Simulation summary

* O4TiV in Pnc2, neutral O vacancy (next to 1 Ti and 2 V), 24 atoms/cell: GGA-PBEsol electronic density of states near the Fermi level (within about 0.4 eV) 0.440 states/eV per atom, spin polarization near EF 87.48 %, net magnetic moment of the simulation cell (spin only) 6 μ_B, highest spin moment of any atom 1.103 μ_B
* Au6Mg in P4/mmm: WC electronic density of states near the Fermi level (within about 0.4 eV) 0.284 states/eV per atom
* Mg4IrPtSi2 in P-6m2, neutral Si vacancy (next to 3 Pt), 32-atom cell: vdW-DF3-opt1 electronic density of states near the Fermi level (within about 0.4 eV) 0.274 states/eV per atom
* CuNi2S4Te2 in Cm: rVV10 electronic density of states near the Fermi level (within about 0.4 eV) 0.602 states/eV per atom
* B20 AlPd, Mo on the Al site, 1/16 substitution: GGA-PBEsol electronic density of states near the Fermi level (within about 0.4 eV) 0.313 states/eV per atom
* CoNb3 in Pm-3n, Rh on the Co site, 1/8 substitution: GGA-PBEsol electronic density of states near the Fermi level (within about 0.4 eV) 1.034 states/eV per atom
* GaHf5 in Cmmm, Ge on the Ga site, 1/6 substitution: GGA-PBEsol electronic density of states near the Fermi level (within about 0.4 eV) 0.997 states/eV per atom
* Fe3Sn in Fm-3m: DFT-LDA electronic density of states near the Fermi level (within about 0.4 eV) 0.928 states/eV per atom, spin polarization near EF -37.04 %, highest spin moment of any atom 2.551 μ_B [lab value: Fe3Sn (D0_19, P63/mmc): ordered moment 2.27 μB (for Fe, 77 K)]
* ordered Sr0.75Ca0.25Ag in P4/mmm, Cd on the Ag site, 1/16 substitution: r²SCAN electronic density of states near the Fermi level (within about 0.4 eV) 0.686 states/eV per atom
* AuBa2Ca in R3m, Rb on the Ba site (12-fold site), with 25% rubidium: GGA-PBEsol electronic density of states near the Fermi level (within about 0.4 eV) 0.934 states/eV per atom
* In5S2SeTe2 in C2/m: r2SCAN+SOC electronic density of states near the Fermi level (within about 0.4 eV) 0.386 states/eV per atom
* Ni8Si2Zn in Immm: rMS-RPBEl electronic density of states near the Fermi level (within about 0.4 eV) 0.801 states/eV per atom
* CPSn2Ti4 in P-3m1, Si on the C site, 1/4 substitution: r²SCAN electronic density of states near the Fermi level (within about 0.4 eV) 0.619 states/eV per atom
* Ag8CaZn4 in C2/m, neutral Ca interstitial, 26 atoms/cell: optPBE-vdW electronic density of states near the Fermi level (within about 0.4 eV) 0.330 states/eV per atom
* CaCu2Zn2 in I4/mmm: DFT-LDA electronic density of states near the Fermi level (within about 0.4 eV) 0.442 states/eV per atom
* ZrV4Mo in F-43m, Cr substituting for V, 1 in 16: HISS electronic density of states near the Fermi level (within about 0.4 eV) 0.776 states/eV per atom